Computed values

r2SCAN on HSE06 geometries run on HfZrO4 in Pc, rhodium-on-hafnium substitution (RhHf), polar orthorhombic phase, Hf and Zr in alternate (001) planes, charge -2, spin 1/2, about C1 symmetry, nucleus: Rh with 5 O at 2.08 to 2.26 Å, part of the defect and with the most spin (remark: transition-metal guests' couplings missed their lab check; the orbital term is left out, and may be large) finished: isotropic ¹⁰³Rh hyperfine coupling a = 17.9 MHz, axial ¹⁰³Rh hyperfine coupling b (A∥ = a + 2b) = -21.4 MHz